- tetragonal Hf₇ZrC₈ (P4/mmm), neutral carbon vacancy (V_C) (site 3 of 4), 32-atom host supercell: GGA-PBE mean outward shift of the defect site's first shell of neighbours 0.073 Å, largest shift of a host atom 0.082 Å
- triclinic InGaAlSb₃ (P1), neutral indium vacancy (V_In) (site 2 of 2), 24-atom host supercell: GGA-PBEsol calculated gap between filled and empty levels 0.000 eV
- Mo3InSe3 (P63/m), (0001) surface, 4.5 Å film: CHGNet 0.3.0 (machine-learned potential) surface energy 0.52 J/m²
- Be8Cu2MgCd (P-4m2): r²SCAN density of states within about 0.4 eV of the Fermi level 0.169 states/eV per atom